DFT results

| Formula | Symmetry | Theory | Calculated band gap [eV] |
|---|---|---|---|
| Rb2CrF5 | P4/mmm | r²SCAN+U | 3.3 |
| Ga2ZrTe4 | P-3m1 | HSE | 0.3 |
| Cs2CuNbSe4 | Fddd | HSE | 2.5 |
| SrGaGe | P63/mmc | r²SCAN | 0.0 |